Formula, Symmetry, Functional, net magnetization [μB/atom]
Cu₂MnSiS₄, "I4̄2m, No. 121", PBEsol, 0.62